Relaxed structures from a DFT study of CF2 adsorbed on bare Cu(110)

They can include metastable forms and reference structures, such as a clean host or a free molecule. Learned potentials proposed many of the starting structures, and made any amorphous part.

A slab (CCu72F2), relaxed in r2SCAN+rVV10 with the first 24 atoms held:
75
Lattice="10.07 0 0 0 10.6809 0 0 0 23" pbc="T T F"
Cu 1.259 1.78 5
Cu 3.776 1.78 5
Cu 6.294 1.78 5
Cu 8.811 1.78 5
Cu 1.259 5.34 5
Cu 3.776 5.34 5
Cu 6.294 5.34 5
Cu 8.811 5.34 5
Cu 1.259 8.901 5
Cu 3.776 8.901 5
Cu 6.294 8.901 5
Cu 8.811 8.901 5
Cu 0 0 6.259
Cu 2.518 0 6.259
Cu 5.035 0 6.259
Cu 7.553 0 6.259
Cu 0 3.56 6.259
Cu 2.518 3.56 6.259
Cu 5.035 3.56 6.259
Cu 7.553 3.56 6.259
Cu 0 7.121 6.259
Cu 2.518 7.121 6.259
Cu 5.035 7.121 6.259
Cu 7.553 7.121 6.259
Cu 1.259 1.782 7.509
Cu 3.776 1.783 7.511
Cu 6.294 1.779 7.497
Cu 8.812 1.783 7.511
Cu 1.259 5.338 7.509
Cu 3.776 5.338 7.51
Cu 6.294 5.341 7.496
Cu 8.812 5.338 7.51
Cu 1.259 8.901 7.514
Cu 3.774 8.901 7.508
Cu 6.294 8.901 7.508
Cu 8.814 8.901 7.508
Cu 0.003 0.003 8.76
Cu 2.515 0.003 8.76
Cu 0 3.56 8.763
Cu 2.518 3.56 8.763
Cu 5.041 3.56 8.782
Cu 7.547 3.56 8.782
Cu 0.003 7.118 8.76
Cu 2.515 7.118 8.76
Cu 5.027 7.129 8.755
Cu 7.56 7.129 8.755
Cu 5.028 10.672 8.755
Cu 7.56 10.672 8.755
Cu 6.294 1.752 10.007
Cu 6.294 5.368 10.008
Cu 1.259 1.79 10.066
Cu 3.784 1.791 10.067
Cu 8.803 1.791 10.067
Cu 1.259 5.33 10.066
Cu 3.784 5.329 10.066
Cu 8.803 5.329 10.067
Cu 1.259 8.9 10.074
Cu 3.768 8.9 10.065
Cu 6.294 8.9 10.062
Cu 8.82 8.9 10.065
Cu -0.001 0.009 11.197
Cu 2.518 0.009 11.197
Cu 2.535 3.56 11.211
Cu 10.053 3.56 11.211
Cu -0.001 7.111 11.197
Cu 2.518 7.111 11.196
Cu 5.034 7.125 11.193
Cu 7.554 7.125 11.193
Cu 5.033 10.675 11.193
Cu 7.554 10.675 11.193
Cu 5.056 3.56 11.287
Cu 7.531 3.56 11.287
C 6.293 3.546 12.822
F 6.293 2.47 13.617
F 6.293 4.605 13.638

A slab (CCu72F2), relaxed in r2SCAN+rVV10 with the first 24 atoms held:
75
Lattice="10.07 0 0 0 10.6809 0 0 0 23" pbc="T T F"
Cu 1.259 1.78 5
Cu 3.776 1.78 5
Cu 6.294 1.78 5
Cu 8.811 1.78 5
Cu 1.259 5.34 5
Cu 3.776 5.34 5
Cu 6.294 5.34 5
Cu 8.811 5.34 5
Cu 1.259 8.901 5
Cu 3.776 8.901 5
Cu 6.294 8.901 5
Cu 8.811 8.901 5
Cu 0 0 6.259
Cu 2.518 0 6.259
Cu 5.035 0 6.259
Cu 7.553 0 6.259
Cu 0 3.56 6.259
Cu 2.518 3.56 6.259
Cu 5.035 3.56 6.259
Cu 7.553 3.56 6.259
Cu 0 7.121 6.259
Cu 2.518 7.121 6.259
Cu 5.035 7.121 6.259
Cu 7.553 7.121 6.259
Cu 1.262 1.78 7.508
Cu 3.776 1.78 7.514
Cu 6.291 1.78 7.508
Cu 8.812 1.78 7.508
Cu 1.26 5.343 7.51
Cu 3.776 5.343 7.509
Cu 6.293 5.343 7.51
Cu 8.812 5.34 7.497
Cu 1.26 8.898 7.511
Cu 3.776 8.899 7.509
Cu 6.293 8.898 7.511
Cu 8.812 8.902 7.497
Cu 0.008 0.009 8.755
Cu 7.545 0.009 8.755
Cu 0.008 3.552 8.755
Cu 2.52 3.563 8.759
Cu 5.033 3.563 8.759
Cu 7.545 3.552 8.755
Cu 2.518 7.121 8.763
Cu 5.035 7.121 8.763
Cu 7.559 7.12 8.783
Cu 10.064 7.12 8.783
Cu 2.52 10.678 8.76
Cu 5.033 10.678 8.76
Cu 8.812 5.313 10.008
Cu 8.812 8.929 10.008
Cu 1.267 1.781 10.065
Cu 3.776 1.78 10.074
Cu 6.286 1.781 10.065
Cu 8.812 1.781 10.063
Cu 1.251 5.351 10.066
Cu 3.776 5.351 10.066
Cu 6.302 5.351 10.066
Cu 1.25 8.889 10.068
Cu 3.776 8.89 10.067
Cu 6.303 8.889 10.068
Cu 0.002 0.006 11.193
Cu 7.551 0.006 11.193
Cu 0.002 3.557 11.193
Cu 2.517 3.57 11.197
Cu 5.036 3.57 11.197
Cu 7.551 3.557 11.193
Cu 2.5 7.12 11.211
Cu 5.053 7.12 11.211
Cu 2.517 10.672 11.197
Cu 5.036 10.672 11.197
Cu 7.574 7.118 11.287
Cu 10.049 7.118 11.287
C 8.811 7.136 12.823
F 8.811 6.079 13.641
F 8.811 8.213 13.615

A slab (CCu72F2), relaxed in r2SCAN+rVV10 with the first 24 atoms held:
75
Lattice="10.07 0 0 0 10.6809 0 0 0 23" pbc="T T F"
Cu 1.259 1.78 5
Cu 3.776 1.78 5
Cu 6.294 1.78 5
Cu 8.811 1.78 5
Cu 1.259 5.34 5
Cu 3.776 5.34 5
Cu 6.294 5.34 5
Cu 8.811 5.34 5
Cu 1.259 8.901 5
Cu 3.776 8.901 5
Cu 6.294 8.901 5
Cu 8.811 8.901 5
Cu 0 0 6.259
Cu 2.518 0 6.259
Cu 5.035 0 6.259
Cu 7.553 0 6.259
Cu 0 3.56 6.259
Cu 2.518 3.56 6.259
Cu 5.035 3.56 6.259
Cu 7.553 3.56 6.259
Cu 0 7.121 6.259
Cu 2.518 7.121 6.259
Cu 5.035 7.121 6.259
Cu 7.553 7.121 6.259
Cu 1.259 1.783 7.512
Cu 3.776 1.783 7.512
Cu 6.294 1.781 7.499
Cu 8.812 1.781 7.499
Cu 1.259 5.338 7.511
Cu 3.776 5.338 7.511
Cu 6.294 5.339 7.499
Cu 8.812 5.339 7.499
Cu 1.26 8.901 7.508
Cu 3.775 8.901 7.508
Cu 6.293 8.901 7.507
Cu 8.812 8.901 7.507
Cu 2.518 0.001 8.758
Cu 2.518 3.56 8.763
Cu 5.038 3.56 8.769
Cu 7.553 3.56 8.791
Cu 10.067 3.56 8.769
Cu 0.004 7.123 8.755
Cu 2.518 7.12 8.758
Cu 5.031 7.124 8.755
Cu 7.553 7.123 8.754
Cu 0.005 10.678 8.755
Cu 5.031 10.678 8.755
Cu 7.553 10.678 8.754
Cu 6.289 1.773 10.038
Cu 8.817 1.772 10.037
Cu 6.289 5.348 10.037
Cu 8.816 5.348 10.037
Cu 1.26 1.782 10.068
Cu 3.775 1.782 10.068
Cu 1.26 5.339 10.068
Cu 3.776 5.339 10.068
Cu 1.263 8.901 10.067
Cu 3.773 8.901 10.067
Cu 6.29 8.901 10.059
Cu 8.816 8.9 10.059
Cu 0 0 11.195
Cu 2.518 0.002 11.202
Cu 5.035 0 11.195
Cu 2.518 3.561 11.201
Cu 5.045 3.56 11.214
Cu 10.06 3.561 11.214
Cu 0 7.121 11.194
Cu 2.518 7.119 11.202
Cu 5.035 7.121 11.194
Cu 7.552 7.126 11.186
Cu 7.553 10.675 11.186
Cu 7.553 3.56 11.255
C 7.555 3.571 13.092
F 7.573 2.526 13.885
F 7.542 4.63 13.869

A slab (CCu72F2), relaxed in rev-vdW-DF2 with the first 24 atoms held:
75
Lattice="10.204 0 0 0 10.8229 0 0 0 23.3059" pbc="T T F"
Cu 1.276 1.804 5.066
Cu 3.826 1.804 5.066
Cu 6.378 1.804 5.066
Cu 8.928 1.804 5.066
Cu 1.276 5.411 5.066
Cu 3.826 5.411 5.066
Cu 6.378 5.411 5.066
Cu 8.928 5.411 5.066
Cu 1.276 9.019 5.066
Cu 3.826 9.019 5.066
Cu 6.378 9.019 5.066
Cu 8.928 9.019 5.066
Cu 0 0 6.342
Cu 2.551 0 6.342
Cu 5.102 0 6.342
Cu 7.653 0 6.342
Cu 0 3.607 6.342
Cu 2.551 3.607 6.342
Cu 5.102 3.607 6.342
Cu 7.653 3.607 6.342
Cu 0 7.216 6.342
Cu 2.551 7.216 6.342
Cu 5.102 7.216 6.342
Cu 7.653 7.216 6.342
Cu 1.276 1.807 7.611
Cu 3.826 1.807 7.612
Cu 6.378 1.804 7.597
Cu 8.93 1.807 7.612
Cu 1.276 5.408 7.611
Cu 3.826 5.408 7.612
Cu 6.378 5.411 7.597
Cu 8.93 5.408 7.612
Cu 1.276 9.019 7.615
Cu 3.823 9.019 7.609
Cu 6.378 9.019 7.608
Cu 8.932 9.019 7.609
Cu 0.003 0.003 8.874
Cu 2.549 0.003 8.874
Cu 0 3.608 8.877
Cu 2.552 3.608 8.877
Cu 5.108 3.608 8.9
Cu 7.647 3.608 8.9
Cu 0.003 7.212 8.873
Cu 2.549 7.212 8.873
Cu 5.094 7.224 8.867
Cu 7.661 7.224 8.867
Cu 5.094 10.814 8.868
Cu 7.661 10.814 8.867
Cu 6.378 1.776 10.137
Cu 6.378 5.439 10.138
Cu 1.276 1.814 10.199
Cu 3.835 1.815 10.199
Cu 8.92 1.815 10.199
Cu 1.276 5.401 10.198
Cu 3.835 5.4 10.199
Cu 8.92 5.4 10.199
Cu 1.276 9.019 10.204
Cu 3.818 9.019 10.195
Cu 6.378 9.019 10.191
Cu 8.937 9.019 10.195
Cu -0.001 0.01 11.346
Cu 2.552 0.01 11.346
Cu -0.001 7.205 11.345
Cu 2.552 7.205 11.345
Cu 5.101 7.22 11.339
Cu 7.655 7.22 11.339
Cu 5.101 10.818 11.339
Cu 7.655 10.818 11.339
Cu 2.568 3.608 11.36
Cu 5.12 3.608 11.44
Cu 7.635 3.608 11.441
Cu 10.187 3.608 11.36
C 6.377 3.599 12.979
F 6.377 2.518 13.785
F 6.377 4.67 13.798

A slab (CCu72F2), relaxed in vdW-DF2 with the first 24 atoms held:
75
Lattice="10.6168 0 0 0 11.2608 0 0 0 24.2489" pbc="T T F"
Cu 1.327 1.877 5.271
Cu 3.981 1.877 5.271
Cu 6.636 1.877 5.271
Cu 9.289 1.877 5.271
Cu 1.327 5.63 5.271
Cu 3.981 5.63 5.271
Cu 6.636 5.63 5.271
Cu 9.289 5.63 5.271
Cu 1.327 9.384 5.271
Cu 3.981 9.384 5.271
Cu 6.636 9.384 5.271
Cu 9.289 9.384 5.271
Cu 0 0 6.599
Cu 2.655 0 6.599
Cu 5.308 0 6.599
Cu 7.963 0 6.599
Cu 0 3.753 6.599
Cu 2.655 3.753 6.599
Cu 5.308 3.753 6.599
Cu 7.963 3.753 6.599
Cu 0 7.508 6.599
Cu 2.655 7.508 6.599
Cu 5.308 7.508 6.599
Cu 7.963 7.508 6.599
Cu 1.327 1.881 7.924
Cu 3.981 1.883 7.926
Cu 6.636 1.88 7.905
Cu 9.291 1.883 7.927
Cu 1.327 5.626 7.924
Cu 3.981 5.624 7.926
Cu 6.636 5.627 7.905
Cu 9.291 5.624 7.926
Cu 1.327 9.384 7.93
Cu 3.975 9.384 7.92
Cu 6.636 9.384 7.919
Cu 9.296 9.384 7.92
Cu 0.003 0.003 9.223
Cu 2.651 0.003 9.223
Cu -0.001 3.754 9.227
Cu 2.655 3.754 9.227
Cu 0.003 7.504 9.223
Cu 2.651 7.504 9.223
Cu 5.298 7.52 9.213
Cu 7.973 7.52 9.213
Cu 5.298 11.248 9.213
Cu 7.974 11.248 9.213
Cu 5.316 3.754 9.267
Cu 7.955 3.754 9.267
Cu 6.636 1.846 10.541
Cu 6.636 5.661 10.542
Cu 1.327 1.888 10.63
Cu 3.993 1.892 10.629
Cu 9.279 1.893 10.629
Cu 1.327 5.619 10.629
Cu 3.993 5.615 10.628
Cu 9.279 5.614 10.629
Cu 1.327 9.384 10.637
Cu 3.973 9.384 10.626
Cu 6.636 9.384 10.619
Cu 9.299 9.384 10.626
Cu 2.656 0.012 11.783
Cu 5.309 -0.001 11.773
Cu 7.963 -0.001 11.773
Cu 10.615 0.012 11.783
Cu 2.666 3.754 11.801
Cu 10.605 3.754 11.801
Cu 2.656 7.495 11.783
Cu 5.309 7.507 11.774
Cu 7.963 7.507 11.774
Cu 10.615 7.495 11.783
Cu 5.298 3.753 11.916
Cu 7.973 3.753 11.916
C 6.635 3.745 13.452
F 6.635 2.647 14.277
F 6.635 4.833 14.291
